Calculated properties

## gas-phase ion-pair formation e⁻ + Zr(NMe2)3(SMe) → Zr(NMe2)3⁺ + SMe⁻ + e⁻
B2GP-PLYP-D3(BJ)//ωB97X-D3(BJ) results
remark: not checked against measurements
thermochemical reaction threshold ΔE(0 K): 7.29 eV

## the gas-phase dissociative electron attachment e⁻ + GeMe3(NiPr2) → GeMe2(NiPr2) + CH3⁻
r2SCAN-D4//ωB97X-D3(BJ) results
remark: not checked against measurements
thermochemical reaction threshold ΔE(0 K): 3.07 eV

## the gas-phase ion-pair formation e⁻ + Ru(allyl)(CO)2 → Ru(allyl)(CO)⁻ + CO⁺ + e⁻
CCSD(T)//ωB97X-D3(BJ) results
remark: not checked against measurements; a ground state's spin is unsure
thermochemical reaction threshold ΔE(0 K): 14.75 eV

## gas-phase dissociative ionization e⁻ + Pt(CO)2(PMe3) → Pt(CO)(PMe3) + CO⁺ + 2 e⁻
r2SCAN-D4//ωB97X-D3(BJ) results
remark: not checked against measurements
thermochemical reaction threshold ΔE(0 K): 15.10 eV

## gas-phase dissociative ionization e⁻ + SeMe(NiPr2) → SeMe⁺ + NiPr2 + 2 e⁻
ωB97M-V//ωB97X-D3(BJ) results
remark: not checked against measurements
thermochemical reaction threshold ΔE(0 K): 10.78 eV

## gas-phase ion-pair formation e⁻ + SiH3(NMe2) → SiH3⁻ + NMe2⁺ (rearranged) + e⁻
B2GP-PLYP-D3(BJ)//ωB97X-D3(BJ) results
remark: not checked against measurements
thermochemical reaction threshold ΔE(0 K): 8.28 eV

## gas-phase ion-pair formation e⁻ + Mo(NCMe)2 → Mo(NCMe)⁻ + MeCN⁺ + e⁻, NCMe: acetonitrile
CCSD(T)//ωB97X-D3(BJ) results
remark: not checked against measurements; a ground state's spin is unsure
thermochemical reaction threshold ΔE(0 K): 13.26 eV

## gas-phase dissociative ionization e⁻ + Hf(NMe2)2(OEt) → Hf(NMe2)(OEt) + NMe2⁺ (rearranged) + 2 e⁻
ωB97M-V//ωB97X-D3(BJ) results
remark: not checked against measurements
thermochemical reaction threshold ΔE(0 K): 9.38 eV

## CF3⁻ formation from Nb(CF3)Cl4 by gas-phase DEA with loss of neutral NbCl4
B2GP-PLYP-D3(BJ)//ωB97X-D3(BJ) results
remark: not checked against measurements
thermochemical reaction threshold ΔE(0 K): -0.11 eV

## gas-phase dissociative electron attachment e⁻ + NbO(OH)(OiPr)2 → NbO(OH)(OiPr) + OiPr⁻
B2GP-PLYP-D3(BJ)//ωB97X-D3(BJ) results
remark: not checked against measurements
thermochemical reaction threshold ΔE(0 K): 3.09 eV

## electron-induced dipolar dissociation of gaseous HfCl4(PH3) into Cl⁻ and HfCl3(PH3)⁺
CCSD(T)//ωB97X-D3(BJ) results
remark: not checked against measurements
thermochemical reaction threshold ΔE(0 K): 7.67 eV

## gas-phase dissociative ionization e⁻ + CoCp(CO)(NCMe) → Co(CO)(NCMe) + Cp⁺ + 2 e⁻, NCMe: acetonitrile
B2GP-PLYP-D3(BJ)//ωB97X-D3(BJ) results
remark: not checked against measurements; a ground state's spin is unsure; spin-contaminated
thermochemical reaction threshold ΔE(0 K): 11.11 eV

## gas-phase dissociative electron attachment e⁻ + PtCl2(PMe3) → PtCl2⁻ + PMe3
PBE0-D3(BJ)//ωB97X-D3(BJ) results
remark: not checked against measurements
thermochemical reaction threshold ΔE(0 K): -0.33 eV

## the gas-phase dissociative electron attachment e⁻ + Co(CO)2(NO)(NMe3) → Co(CO)2(NMe3)⁻ + NO
r2SCAN-D4//ωB97X-D3(BJ) results
remark: not checked against measurements; the double hybrid and the other functionals disagree
thermochemical reaction threshold ΔE(0 K): 1.68 eV

## gas-phase dissociative ionization e⁻ + PMe2(NiPr2) → PMe(NiPr2) + CH3⁺ + 2 e⁻
B2GP-PLYP-D3(BJ)//ωB97X-D3(BJ) results
remark: not checked against measurements
thermochemical reaction threshold ΔE(0 K): 12.69 eV

## gas-phase dissociative electron attachment e⁻ + CuCp(NH3) → Cu(NH3) + Cp⁻
CCSD(T)//ωB97X-D3(BJ) results
remark: not checked against measurements
thermochemical reaction threshold ΔE(0 K): 1.84 eV

## gas-phase dissociative ionization e⁻ + 4-MeOC6H4NH2 → C7H7O⁺ (SMILES COc1cc[c]cc1) + NH2 + 2 e⁻, parent molecule: 4-methoxyaniline
CCSD(T)//ωB97X-D3(BJ) results
remark: a ground state's spin is unsure
thermochemical reaction threshold ΔE(0 K): 12.58 eV